| formula | system | functional | remark | log10 of the rate constant of crossing the barrier in s⁻¹ (from the adsorbed state, 300 °C) | log10 of the rate constant of crossing the barrier in s⁻¹ (from the adsorbed state, 400 °C) |
|---|---|---|---|---|---|
| α-cristobalite SiO2(101) with 4.9 single silanols per nm² | reaction O-BCl(OH)* + H2O → O-B(OH)2* + HCl (co-reactant's ligand exchange; following O-H* + BCl3 → O-BCl2* + HCl and then O-BCl2* + H2O → O-BCl(OH)* + HCl; the grafted B is bonded to one O of the surface), 1.63 nm² cell | transition-state theory on HSE06-D3(BJ)//r2SCAN+rVV10 with a ωB97M-V cluster correction | r2SCAN+rVV10 missed its lab check on barriers | 7.9 | 8.5 |